Computed values

With rMS-RPBEl, we obtain for a neutral gold interstitial in Mg<sub>4</sub>AuSn in R-3m, no. 166 (24-atom simulation cell, with respect to the elemental phases) (remark: doubtful: it includes the strain energy of another functional's geometry) a defect formation energy of -1.00 eV.
With r2SCAN+SOC, we obtain for a neutral Mo vacancy (site 1 of 4) in TiNbMo6 in Amm2 (32-atom cell, from the pure elements) (remark: doubtful: it includes the strain energy of another functional's geometry) a defect formation energy of 4.44 eV.
Calculations on neutral copper in an interstitial position in TlIn<sub>4</sub>I<sub>5</sub> in Immm, no. 71 (30-atom simulation cell, with respect to the elemental phases) with HSE06 hybrid DFT (remark: doubtful: it includes the strain energy of another functional's geometry) yield a defect formation energy of 1.97 eV.
With AM05, we obtain for a neutral germanium interstitial in BaMg<sub>4</sub>Ge<sub>2</sub>Si in P4/mmm, no. 123 (32-atom simulation cell, with respect to the elemental phases) (remark: doubtful: it includes the strain energy of another functional's geometry) a defect formation energy of 0.74 eV.